DFT results

| Crystal | Symmetry | System | Method | Remark | Result |
|---|---|---|---|---|---|
| orthorhombic Ba4AgAuO6 | No. 63 | sulfur dopant on an oxygen site (SO) (site 3 of 3), 1 in 12 | DFT (r2SCAN) | - | calculated largest energy gap near the Fermi level 2.346 eV; calculated energy of the lowest unoccupied state relative to the highest occupied state 2.346 eV |
| orthorhombic VW4Si10(0 1 0) surface | No. 69 | 7.8 Å film | DFT (r2SCAN) | - | surface formation energy 2.56 J m⁻² |
| FePt2Ga | I4/mmm | - | hybrid DFT (HSE06) | doubtful: it includes the strain energy of another functional's geometry | formation energy from the elements -0.68 eV atom⁻¹ |
| tetragonal In12GaSn3 | No. 123 | neutral indium-site vacancy (VIn) (site 3 of 5), 32-atom cell | DFT (LDA) | - | N(E) within ~0.4 eV of EF 0.491 states/eV per atom |
| rhombohedral SrCa8Pd6 | No. 148 | neutral palladium-site vacancy (VPd), 30-atom cell | HSEsol | - | N(E) within ~0.4 eV of EF 0.404 states/eV per atom |
| rhombohedral Zr4SnS8 | No. 166 | neutral sulfur self-interstitial (S(i)), 26-atom cell | DFT (r2SCAN) | - | N(E) within ~0.4 eV of EF 0.385 states/eV per atom |
| monoclinic MnCu2Zn6(0 1 0) surface | No. 12 | 5.7 Å film | HSE12 | not the ground state | N(E) within ~0.2 eV of EF 0.279 states/eV per atom; electron spin polarization in an energy window around EF -11.63 %; maximum local spin moment 4.412 μB |
| rock-salt TiC | - | cobalt dopant on a titanium site (CoTi), 1 in 16 | DFT (r2SCAN) | - | ΔE_sub 4.55 eV |
| monoclinic TaTe4 | No. 15 | cobalt dopant on a tantalum site (CoTa), 1 in 6 | DFT (PBEsol) | doubtful: the moment doesn't fit the electron count, so bands are partly filled on this k-mesh | net spin magnetisation per cell 2.951 μB; maximum local spin moment 1.770 μB |
| tetragonal CoNi3Al2 | No. 99 | zinc dopant on an aluminum site (ZnAl) (next to 4 Co and 4 Ni), 1 in 8 | DFT (PBEsol) | doubtful | net spin magnetisation per cell 4.484 μB |
| monoclinic SrCaSCl2 | No. 10 | - | rVV10 | - | volume per atom 27.6 Å³/atom |
| HfSe3 | P21/m | Lu substituting for Hf, 1 in 8 | MACE-MPA-0+D3(BJ) (machine-learned potential) | - | ΔE_sub -0.30 eV |
| anti-K2NiF4-type K4OBr2(1 0 0) surface | - | 12.8 Å film | r2SCAN+D4 | - | surface formation energy 0.24 J m⁻² |
| trigonal LiSrCrF6 | No. 149 | neutral fluorine self-interstitial (F(i)), 27-atom cell | DFT (PBEsol) | - | calculated energy of the lowest unoccupied state relative to the highest occupied state 0.155 eV |
| orthorhombic Ti3MoSi4 | No. 36 | neutral molybdenum-site vacancy (VMo), 32-atom cell, from the pure elements | MACE-MPA-0 (machine-learned potential) | - | E_f 1.84 eV |
| Pb5CdS6 | P-3m1 | Cu substituting for Cd, 1 in 4 | DFT (r2SCAN) | - | lattice parameter along the a axis 4.144 Å; lattice parameter c 20.52 Å; average distance from the dopant site to its 6 nearest neighbors 2.792 Å; ΔV_atom/V_atom -0.215 % |
| tetragonal Hf2Zr3N5 | No. 139 | - | PET-MAD-S 1.6 (machine-learned potential) | - | formation energy from the elements -1.95 eV atom⁻¹ |
| tetragonal Ta3NbV2C6 | No. 99 | - | DFT (r2SCAN) | - | lattice parameter along the a axis 3.104 Å; lattice parameter c 13.11 Å |
| Ag9Cu9Al17In | R3m | - | hybrid DFT (HSE06) | - | N(E) within ~0.4 eV of EF 0.243 states/eV per atom |
| CsKTeSe | P3m1 | - | hybrid DFT (HSE06) | - | volume per atom 45.3 Å³/atom |
| rhombohedral Ge2Te3 | No. 166 | isolated sheet, 1 layer | r2SCAN+rVV10 | - | N(E) within ~0.2 eV of EF 0.552 states/eV per atom |
| Ag9In5 | P3m1 | Cd substituting for In (site 4 of 5), 6.67% Cd | DFT (PBEsol) | - | N(E) within ~0.4 eV of EF 0.322 states/eV per atom |
| tetragonal Cs2ThI4Br2 | No. 139 | - | hybrid DFT (HSE06) | - | volume per atom 48.7 Å³/atom |
| TiRh3 | Pm-3m | As substituting for Ti, 1 in 8 | PET-OMat-S (machine-learned potential) | - | ΔE_sub 1.84 eV |